formula  space group  system  measured  theory  remark  result
Cu2 La1 Ni3  P6/mmm  -1.2% biaxial strain in the (0001) plane  unstrained Cu2 La1 Ni3 (Haucke compound, P6/mmm): band gap 0 eV (a metal, no gap)  DFT-HSE06  -  calculated bandgap 0.00 eV
Si6GeCSn4  C2  +1.2% biaxial strain in the (001) plane  -  PET-MAD-S 1.6 (machine-learned potential)  -  cell volume per atom 22.9 Å^3/atom
La2InGa3Al4  Amm2  -  -  DFT (LDA)  -  formation energy from the elements -0.46 eV/atom
Bi2 Ca2 S1 Sr2  I4/mmm  -4.5% uniaxial strain along [001], other dimensions held  -  AM05  -  elastic strain energy 19.95 meV atom⁻¹; σ_uniaxial (tensile > 0) -4.529 GPa
Al4 Mo1 Pt2 Ti1  Pmmm  -  -  PET-OMAD-S (machine-learned potential)  without LO-TO splitting  highest Γ-point phonon frequency 397 1/cm
Ba2 Ca1 Se6 Ta1  C2/m  -  -  DFT (LDA)  -  calculated bandgap 0.00 eV
Cd1 Pb1 S4 Sn2  C2/m  -  -  DFT-PBEsol  -  bulk modulus B0 58 GPa
Mn1 Te4 Ti1  P-3m1  at 1 GPa  -  DFT-r2SCAN  -  net spin moment 0.51 μB per atom
Au1 Ni1 Sr1 Zn2  Cmcm  -  -  MACE-MPA-0 (machine-learned potential)  -  bulk modulus B0 63 GPa
TaWV4  Cmmm  -  -  DFT-HSE06  -  formation energy from the elements -0.01 eV/atom
Sc3Al2AgSe8  R3m  -  -  MACE-MPA-0 (machine-learned potential)  without LO-TO splitting  highest Γ-point phonon frequency 302 1/cm
Tl2SnSTe2  P3m1  -  -  DFT-HSE06  -  softest optical mode frequency at q = 0 (negative if unstable) 24.84 1/cm